LAK ΔSCF on r2SCAN geometries gives a Ta atom (bonded to 6 N at 2.13 to 2.30 Å; 4.4 Å into the electrode from the electrode's outer plane) in a stack of amorphous Al2O3 film with TaN(001) top and bottom electrodes (remark: atoms' shifts narrowly missed their lab check; one small model of the interface; the stack has a lower, rebuilt form) a Ta 4f binding energy relative to gas-phase TaF5 (solid referenced to the Fermi level, gas to the vacuum level) of -11.71 eV and a Ta 4f core-level shift (CLS) with respect to the mean line inside the electrode of -0.03 eV.